formula & symmetry & system & method & bulk modulus [GPa] & experiment \\
\hline
Ga₅PAsSb₃ & Imm2, No. 44 & - & PET-OMAD-S (machine-learned potential) & 56 & - \\
Ga₃BP₃Sb & Amm2, No. 38 & - & PET-MAD-S 1.6 (machine-learned potential) & 84 & - \\
IrCdF₆ & R3̄, No. 148 & - & PBEsol & 24 & - \\
Sr2MgIn3 & Cm & - & PBEsol & 37 & - \\
Zn₂BN₂Cl & C2/c, No. 15 & - & PBEsol0 & 97 & - \\
La2Sc3P4As & Imm2 & - & PBEsol & 86 & - \\
Ni₂AgMo & Pmm2, No. 25 & - & PBEsol & 214 & - \\
CuAg₂PS₄ & I4̄, No. 82 & - & PBEsol & 76 & - \\
Zn₃CdSe₂Te₂ & R3m, No. 160 & - & PBEsol & 52 & - \\
Al₃Cu₂NiY₃ & P6̄2m, No. 189 & - & PBEsol & 93 & - \\
Sn₃S₅Se & R3, No. 146 & - & LDA & 41 & - \\
PtPdZr₄Si₄ & C2/m, No. 12 & - & PET-OMat-S (machine-learned potential) & 145 & - \\
Rb3GaH6 & Fm-3m & - & PBEsol & 22 & - \\
CuTa & P6̄m2, No. 187 & - & vdW-DF & 150 & - \\
cubic perovskite potassium tantalate & - & P4mm before relaxation & r²SCAN & 210 & bulk modulus = 230 GPa \\
Cu₂ScCaSi₂ & P3̄m1, No. 164 & - & MACE-MPA-0 (machine-learned potential) & 64 & - \\
Zn₆S₃SeTe₂ & P3m1, No. 156 & - & PET-OMAD-S (machine-learned potential) & 62 & - \\
AlLaGe₂ & P3̄m1, No. 164 & - & PET-MAD-S 1.6 (machine-learned potential) & 64 & - \\
AlGa₂ScN₄ & P4̄m2, No. 115 & - & optB88-vdW & 169 & - \\
Sn2Ge3C & P3m1 & - & HSE06 & 74 & - \\
Ba3Al3Ge2SbO14 & P321 & - & PBEsol & 102 & - \\
Zn₆Zr & Fm3̄m, No. 225 & - & PBEsol & 75 & - \\
PdNiSn4 & P4/mmm & - & HSE06 & 89 & - \\
Pt₂Nb & Fd3̄m, No. 227 & - & SG4 & 272 & - \\